compound	space group	system	method	remark	result
Ag2Zn3F8	No. 12	valence-band holes	r²SCAN with spin–orbit coupling	The holes are so heavy that they may hop rather than move in bands, which the calculation assumes	peak thermoelectric power factor per relaxation time at room temperature 15 ×10¹⁰ W/(m K² s); peak thermoelectric power factor per relaxation time at 600 K 14 ×10¹⁰ W/(m K² s); peak thermoelectric power factor per relaxation time at 900 K 13 ×10¹⁰ W/(m K² s)
ZrFe4P2	No. 136	-	r²SCAN	-	average on-site force constant of Zr 124 N/m; average on-site force constant of Fe 164 N/m; average on-site force constant of P 197 N/m
CsTcO4	No. 62	-	r²SCAN	-	specific heat at constant volume at 298 K 0.390 J/g·K
Ag4SiO4	No. 86	-	r²SCAN	-	specific heat at constant volume at 298 K 0.338 J/g·K